DFT results

compound; symmetry; method; remark; result
MgTl₂F₄; I4/mmm; r²SCAN; without LO-TO splitting; highest zone-center phonon 462 cm-1
Al₆AgCa; P4/mmm; GGA-PBEsol; -; "density of states within about 0.2 eV of the Fermi level 0.219 states/eV per atom; shear modulus (Hill average) 34.52 GPa; Young's modulus (Hill average) 89.05 GPa; elastic constant C11 107.8 GPa; elastic constant C12 34.29 GPa; elastic constant C13 62.18 GPa"